iron dichloride (FeCl2) (P4_2/mnm) / DFT (PBE) (remark: not the ground state; doubtful) / DOS near E_F (about ±0.2 eV): 1.182 states/eV per atom
WNbTe4, atomically thin sheet / DFT (PBEsol) / DOS near E_F (about ±0.2 eV): 0.711 states/eV per atom / mean in-plane stiffness (2D Young's modulus): 59.02 N/m